Calculated properties

r2SCAN+rVV10 on rev-vdW-DF2 geometries gives an ordered monolayer of the sulfonic acid C4H10O3S (R-SO3H → RSO3* + ½ H2, R = butyl) on adsorbate-free Rh(111) surface (remark: this kind of calculation missed its lab check) a packing density with the lowest energy per molecule (out of 3.22, 4.02 and 4.6) of 3.22 molecules/nm².
HSE06 on r2SCAN geometries gives an O atom (bonded to 1 Ga and 3 Zn; to 1 Ga and 2 Zn without the defect; 3.91 Å from the defect) at an O vacancy (charge +2; the missing O was bonded to 1 Ga and 2 Zn; nearest metals Zn at 1.9 Å, Ga at 2.2 Å, Zn at 2.6 Å, Ga at 3.2 Å and Ga at 3.9 Å) in amorphous Ga-Zn mixed oxide with a molar Ga-to-Zn ratio of 1:2 (remark: such values missed their lab check; a learned potential made the glass; includes a lasting rearrangement of the glass) a quadrupole coupling C_Q of ¹⁷O of -3.12 MHz.
rev-vdW-DF2 predicts that an ordered monolayer of the carboxylic acid C13H23F3O2 (R-COOH → RCOO* + ½ H2, R = 12,12,12-trifluorododecyl) on bare Cu(100) (4.51 molecules per nm², 2 per cell) (remark: not checked against measurements) has a reaction energy per molecule (from the uncoated surface and the gas, negative if favourable) of -1.86 eV, a reaction energy per area (from the uncoated surface and the gas, negative if favourable) of -8.4 eV/nm² and a work function of the uncoated surface of 4.81 eV.
DFT (r2SCAN) gives an O atom (bonded to 1 In, 1 Ga and 1 Zn; 3.20 Å from the defect) at interstitial H (charge -1; as a hydroxyl; nearest metals Zn at 2.2 Å, Ga at 2.2 Å, In at 2.7 Å, Zn at 2.8 Å and Ga at 3.1 Å) in amorphous In-Ga-Zn-O (In:Ga:Zn = 1:2:1) (remark: not checked against measurements; a learned potential made the glass; metals trap two of the electrons, and in HSE06 such forms are almost never as stable as charge +1; without the cell's charged background, about 0.2 eV higher per unit of positive charge; with the core hole its sign may differ) an initial-state O 1s binding-energy shift (relative to its element's mean in the defect-free film) of -0.54 eV and an initial-state O 1s binding-energy shift (relative to the same atom without the defect) of 0.06 eV.
DFT (r2SCAN) gives niobium carbide (NbC) [Fm$\bar{3}$m, No. 225] (in shear on (110) along [1-10], other stresses relaxed) (remark: past the first instability in r2SCAN) a distance between the Nb-C neighbours that the load stretches most (at 10.5% shear strain) of 2.382 Å, a distance between the Nb-C neighbours that the load stretches most (at 14% shear strain) of 2.438 Å, a distance between the Nb-C neighbours that the load stretches most (at 17.5% shear strain) of 2.498 Å, a distance between the Nb-C neighbours that the load stretches most (at 21% shear strain) of 2.562 Å, a distance between the Nb-C neighbours that the load stretches most (at 24.5% shear strain) of 2.626 Å and a distance between the Nb-C neighbours that the load stretches most (at 28% shear strain) of 2.691 Å.
LAK with a full core hole on r2SCAN geometries predicts that an O atom (of a hydroxyl; neighbours Ga at 1.84 Å (which has 5 O), Zn at 1.93 Å (4 O); H at 0.993 Å; 0.99 Å from the defect) at interstitial H (charge +1; as a hydroxyl; nearest metals Zn at 2.5 Å, Ga at 2.5 Å, Ga at 2.6 Å, Zn at 2.6 Å and Ga at 2.7 Å) in amorphous In-Ga-Zn-O (In:Ga:Zn = 1:4:1) (1 eV broadening, energy scale calibrated to ZnO's measured peak) (remark: not checked against measurements; a learned potential made the glass) has a peak cross-section of the O K-edge absorption (the only peak) of 1.53 Mb.
DD-r2SCAN + one-dimensional multiphonon theory with HSE06 coupling gives a complex of C substituting for Si and a Ge monovacancy in zinc-blende SiGe [F$\bar{4}$3m, No. 216] (an ordered alloy, net spin 1 μB at charge -1 and 0 μB at charge -2) (remark: the same atoms are lower as another defect; from an extrapolated curve; other routes probably dominate; such values missed their lab check badly, and real capture can be far faster) a direct multiphonon capture cross-section at 300 K (hole capture at charge -2) of 3.2e-21 cm².
HSE06 on r2SCAN+rVV10 geometries gives Br-substituted 2H-MoTe$_2$ (P63/mmc, 6.25% of the Te sublattice, 1.6×10²¹ dopants/cm³) (bulk layered crystal, periodic array of neutral dopants, at the undoped r2SCAN+rVV10 lattice, site symmetry m, no spin-orbit coupling) (remark: not checked against measurements; another form is close in energy, and other methods may prefer it) a magnetic moment per dopant of 1 μB, a magnetic moment on Br of 0.01 μB and a magnetic moment on Br's neighbors of 1.48 μB.
G0W0@ωB97X-D3(BJ)//ωB97X-D3(BJ) gives gaseous InMe(OH)2 (name: dihydroxo(methyl)indium) (remark: not checked against measurements) a binding energy of occupied level 2 (counted from the highest, with levels of like energy grouped) of 11.1 eV, a binding energy of occupied level 3 (counted from the highest, with levels of like energy grouped) of 11.3 eV, a binding energy of occupied level 4 (counted from the highest, with levels of like energy grouped) of 12.9 eV, a binding energy of occupied level 5 (counted from the highest, with levels of like energy grouped) of 14.5 eV, a binding energy of occupied level 6 (counted from the highest, with levels of like energy grouped) of 14.6 eV and a binding energy of occupied level 7 (counted from the highest, with levels of like energy grouped) of 15.5 eV.
r2SCAN ΔSCF on r2SCAN+rVV10 geometries gives a C atom (in C6O5W; bonded to W, and to 3 Al of the surface) of reacted W(CO)6 (split into C6O5W (on Al) and O (on Al)) on bare Al(111) slab (coverage 0.91 per nm²) (remark: its lab check passed, but had no case like this; other products may be lower) a core-level C 1s binding energy (from the Fermi level, calibrated to one measured line) of 281.47 eV.
PBEsol ΔSCF on r2SCAN+rVV10 geometries predicts that a surface O atom (bonded to 2 Zr, and to Ga of the adsorbate; level with the adsorbate-free surface's top heavy atom) beside intact adsorbed GaEt3 on bare monoclinic ZrO2(-111) (coverage 0.75 per nm²) (remark: its lab check passed, but had no case like this) has a core-level O 1s binding energy (from the vacuum level of the adsorbate-free surface, calibrated to one measured line) of 534.87 eV and a core-level O 1s binding-energy shift (relative to the substrate's own line) of -0.47 eV.
binary-encounter-Bethe (BEB) theory on Hartree-Fock orbitals with an ωB97M-V threshold predicts that gaseous [InH3]2 (name: indium trihydride dimer) (remark: this method missed its lab check) has a peak total electron-impact ionization cross section of 10.1 Å².
B3LYP-D4/C-PCM gives the aqueous AlCl2(H2O)-SbH2 + HCl reaction (Al–Sb cleavage, AlSb cluster model) (3 additional explicit water molecules, 1 M preassociated etchant, direct pathway without adduct formation) (remark: this method missed its lab check; the metal has fewer neighbors than in many solids, so may react far more easily than its film; the metal may hold too few waters; ωB97M-V's barriers on metals are below measured ones) a Gibbs energy rise at 25 °C (between the two points that set ωB97M-V's barrier) of 56.3 kJ/mol.
DD-PBE0 on HSE06 geometries gives Os substituting for Mg in rock-salt magnesium oxide (charge +3, spin 3/2, about Oh symmetry, nucleus: Mg with 6 O at 2.03 to 2.18 Å, 3.06 Å from the atom with the most spin, mean of 12 alike) a quadrupole coupling eQVzz/h of ²⁵Mg of -3.25 MHz and a net spin on the atom (in its Voronoi cell) of 0.002 electrons.
r2SCAN + Landauer transport gives W substituting for Al at the (112)[1-10] symmetric tilt grain boundary in θ-CuAl2 (1.21 solute atoms per nm²) (remark: this method missed its lab check on pure metals' clean boundaries; may include another fault beside the boundary; a lower structure may exist; may not be converged) a specific resistance added to the clean boundary's of 0.313 fΩ m², a specific resistance of 0.901 fΩ m², a mean electron reflection probability of 47.3 % and a Landauer conductance per area of 0.5243 ×10¹⁵ S/m².
HSE06 on r2SCAN geometries gives an O atom (bonded to 3 Ga; 3.01 Å from the defect) at an O vacancy (charge 0; the missing O was bonded to 2 Ga and 1 Zn; nearest metals Zn at 1.6 Å, Ga at 1.7 Å, Ga at 1.7 Å, Ga at 3.2 Å and Ga at 3.7 Å) in amorphous Ga-Zn mixed oxide with a molar Ga-to-Zn ratio of 5:1 (remark: such values missed their lab check; a learned potential made the glass) a quadrupole coupling C_Q of ¹⁷O of 6.61 MHz.
HSE06 on r2SCAN geometries predicts that a Zn atom (bonded to 4 O; 3.21 Å from the defect) at an O vacancy holding two H (charge 0; as two H on metals; the missing O was bonded to 2 In and 2 Zn; nearest metals Zn at 1.8 Å, In at 2.2 Å, In at 2.4 Å, Zn at 2.6 Å and Ga at 3.3 Å) in amorphous In-Ga-Zn-O (In:Ga:Zn = 1:1:2) (remark: such values missed their lab check; a learned potential made the glass) has a quadrupole coupling C_Q of ⁶⁷Zn of -25.0 MHz.
RPBE ΔSCF on r2SCAN+rVV10 geometries predicts that a C atom (in C4O4W; bonded to O and W, and to 3 Ta of the surface; C-O 1.43 Å, C-W 2.15 Å, C-surface Ta 2.21 to 2.45 Å) of the adsorbed product of the step W(CO)5* → W(CO)4* + CO* (earlier: W(CO)6 dissociates at its bond to CO) on bare Ta(110) slab (coverage 0.81 per nm²) (remark: its lab check passed, but had no case like this; the product may have lower forms) has a core-level C 1s binding energy (from the Fermi level, calibrated to one measured line) of 284.15 eV.
rev-vdW-DF2 predicts that the band of the Si-H stretch of SiH bonded to three Si (one mode per cell) at the reacting site after the step SiH2Cl2(g) → SiH2Cl* + Cl* (at two neighbouring top atoms (bare Si and bare Si)) on otherwise H-passivated (111) surface of Si (1.2 nm² cell) (remark: the product may have lower forms) has a harmonic wavenumber of 2103 cm-1.
hybrid DFT (HSE06) predicts that a complex of Se substituting for As and a Ga monovacancy in zinc-blende gallium arsenide [F$\bar{4}$3m, No. 216] (charge 0, spin 1, about Cs symmetry, nucleus: As with 4 Ga at 2.45 to 2.47 Å, 4.08 Å from the atom with the most spin, mean of 2 alike) (remark: the ground state is unsure; the isotropic part lacks core polarization; in a test radical the isotropic part was over 25% off the all-electron value) has a principal ⁷⁵As hyperfine value (smallest in size) of -0.29 MHz, a principal ⁷⁵As hyperfine value (middle in size) of -0.80 MHz and a principal ⁷⁵As hyperfine value (largest in size) of 26.9 MHz.
HSE06 on r2SCAN geometries gives the metal atom (of those within 4 Å) whose 1s level changes most at an O vacancy (charge +2) in amorphous In-Ga oxide (In:Ga = 3:1) (remark: such values missed their lab check; a learned potential made the glass; some sites aren't minima in HSE06; some sites include a lasting rearrangement of the glass) a size of the quadrupole coupling C_Q of ⁷¹Ga (mean over 8 sites where that is Ga) of 20.7 MHz, a size of the quadrupole coupling C_Q of ⁷¹Ga (lowest of 8 sites where that is Ga) of 10.8 MHz, a size of the quadrupole coupling C_Q of ⁷¹Ga (highest of 8 sites where that is Ga) of 31.6 MHz, a scatter (1σ) of the size of the quadrupole coupling C_Q of ⁷¹Ga (over 8 sites where that is Ga) of 7.3 MHz, a size of the quadrupole coupling C_Q of ⁷¹Ga (mean over the 5 sites where it's bonded to 4 O) of 23.1 MHz and a size of the quadrupole coupling C_Q of ⁷¹Ga (mean over the 3 sites where it's bonded to 5 O) of 16.6 MHz.
HSE06 on r2SCAN geometries gives an O atom (bonded to 1 Ga and 2 Zn; to 2 Ga and 1 Zn without the defect; 3.69 Å from the defect) at interstitial H (charge -1; as a hydroxyl; nearest metals Ga at 2.4 Å, Zn at 2.5 Å, Zn at 2.5 Å, Ga at 2.8 Å and Ga at 3.0 Å) in amorphous Ga-Zn mixed oxide with a molar Ga-to-Zn ratio of 1:1 (remark: such values missed their lab check; a learned potential made the glass; metals trap two of the electrons) a quadrupole coupling C_Q of ¹⁷O of -3.47 MHz.
HISS gives O-deficient site (V_O) with added Se close to the a-SiO$_2$/a-InGaZnO$_4$ interface (0.8 Å into the amorphous InGaZnO4 from interface 1) (remark: one site in one model; not checked against measurements) a binding energy (positive if bound) relative to a free Se atom (charge +1 before and after) of 2.93 eV and a binding energy (positive if bound) relative to a free Se atom (charge 0 before and after) of 3.95 eV.
DFT (r2SCAN) gives an As dangling bond (backed by one As, one Ga and one In) near the interface of Al2O3 on As-terminated In0.5Ga0.5As(001) (1.3 Å into the In0.5Ga0.5As from interface 1, the upper As-terminated (001) face of In0.5Ga0.5As against Al2O3, total charge -1, reaction: As-H → bare As + H in a nearby bond) (remark: one path at one site in one model; the bonds that change differ from those named; an end point may not be fully relaxed; may include a change elsewhere in the stack; more than one step, with one saddle converged; not checked against measurements) an energy of the transition state relative to the neutral passivated site alone and an electron at the conduction edge of In0.5Ga0.5As of 1.35 eV.